DFT results

According to PET-OMat-S (machine-learned potential), a neutral Zn vacancy in ZnAl2SeTe3 (P1) (35-atom cell, from the pure elements) has an E_form of 2.2 eV. At the vdW-DF2 level, a neutral tungsten vacancy (VW) (site 1 of 4) in trigonal W₂SSe₃ (P3m1, No. 156) (48-atom simulation cell, with respect to the elemental phases) (remark: doubtful: it includes the strain energy of another functional's geometry) shows an E_form of 3.2 eV.